Calculations on trigonal ordered InP₀.₃₇₅As₀.₂₅Sb₀.₃₇₅ in P3m1 with PET-MAD-S 1.6 (machine-learned potential) yield an enthalpy of formation of -0.27 eV/atom.
Calculations on BeGeBi2 in R3m with PBE yield a DOS within ~0.2 eV of EF of 0.174 states/eV per atom and a mean Fermi speed of 6.375 10⁵ m/s.
When unstrained IrO2 (rutile, P42/mnm) is measured, a = 4.49, c = 3.14 Å. When unstrained IrO2 (tetragonal, P42/mnm) is measured, the density is 11.7 g/cm³ (298 K). With PBE, we obtain for tetragonal IrO₂ (iridium dioxide) in P4₂/mnm (under biaxial strain of -4.5% in the (001) plane) an a-axis length of 4.336 Å, a c-axis lattice parameter of 3.278 Å, a mass density of 12.08 g cm⁻³, a mean NN distance of 1.923 Å, a shortest center-to-vertex distance in the Ir coordination polyhedron of 1.923 Å and a distance from Ir to its farthest first-shell neighbor of 1.998 Å.
Calculations on monoclinic ordered Hf₀.₅Ti₀.₅WSi₂ in Pm (under biaxial strain of +1% in the (001) plane) with PBEsol yield a DOS within ~0.2 eV of EF of 0.319 states/eV per atom, a total energy per atom referenced to zero strain of 2.834 meV atom⁻¹ and a mean in-plane stress σ∥ (positive = tensile) of 3.309 GPa.
With revPBE, we obtain for Co2Ni2GeSi3 in Pm (remark: doubtful: it includes the strain energy of another functional's geometry) an enthalpy of formation of -0.41 eV/atom.
As measured, GaN (P63mc) has a Debye temperature of 600 K (298 K). With GFN1-xTB (tight binding), we obtain for NaCl-type gallium(III) nitride a Debye temperature derived from elastic moduli of 490.1 K.
With r2SCAN, we obtain for cubic LiMgPtSn in F4̄3m a DOS within ~0.2 eV of EF of 0.260 states/eV per atom, a mean Fermi speed of 10.13 10⁵ m/s, a Hill shear modulus of 45.72 GPa, a Hill Young's modulus EH of 118.4 GPa, a c11 of 124.6 GPa and a c12 of 82.16 GPa.
Calculations on monoclinic WVO₄ in P2₁/c (AFM, alternating (001) planes) with PBE yield a DOS within ~0.4 eV of EF of 0.593 states/eV per atom, a maximum local spin moment of 1.185 Bohr magnetons and an energy relative to the ferromagnetically initialized configuration of 23.71 meV per V atom.